Calculated properties

Calculations on a (10-10)-cut slab of MgSc₂SnO₆ (roughly 9 angstroms thick, using the ordered phase's crystallographic axes, outermost scandium atoms replaced by indium) with DFT (PBEsol) yield an ionization potential (IP) of 5.93 eV. With HSEsol, we obtain for Pt₄Cu₅Al (space group No. 2) a density of states within about 0.2 eV of the Fermi energy of 0.235 states/eV per atom. With r2SCAN meta-GGA, we obtain for Mn on the Cr site in Ta₂CrB₂ (space group No. 127) (1 of 6 replaced) a substitution energy of 0.13 eV. With SevenNet-0 (machine-learned potential), we obtain for AuAgCuIn (space group No. 156) a minimum optical phonon frequency ω_min at the Γ point (imaginary modes negative) of 40.61 cm^-1.